Simulation summary

Crystal	Case	Method	Remark	Result
C on O's site with added H near the interface of amorphous Al2O3 on amorphous InGaZn4O7	1.9 Å into the amorphous InGaZn4O7 from interface 1	HSE06	one site in one model; the glass itself may hold the carrier; the passivant doesn't stay bonded at the defect; includes a wider rearrangement of the stack; an unsure charge correction; this method missed its lab check	transition level above valence band of amorphous InGaZn4O7 (+7/0) 2.44 eV
near-interfacial V_O defect with one N atom added, a-HfO2 on a-InGaZn4O7	within non-crystalline HfO2, 0.2 Å from interface no. 1	HISS	one site in one model; includes a wider rearrangement of the stack; the same calculation in HSE06 missed its lab check	transition level above valence band of amorphous InGaZn4O7 (+4/+2) 2.49 eV; transition level above valence band of amorphous InGaZn4O7 (+1/-1) 3.20 eV